Q: What does optB88-vdW//r2SCAN+rVV10 give for the reaction O-[C3H9Si]* + Hf(MeCp)2Me2 → O-Hf(MeCp)2Me* + [C3H9Si]Me (Hf(MeCp)2Me2 = dimethylbis(methylcyclopentadienyl)hafnium) at a full inhibitor layer of (dimethylamino)trimethylsilane (bound by SiMe3(NMe2) + H* → SiC3H9* + C2H7N; 2.8 per nm²) on amorphous SiO2 with 4.1 OH per 100 Å² of surface (simulation cell cross-section 1.45 nm²) (remark: not checked against measurements; a higher saddle may lie on the way; one patch of a glass that a learned potential made; the slab has a lower form)?
A: The ETS − E(separated reactants) is 2.21 eV and the Ea from the adsorbed state is 3.09 eV.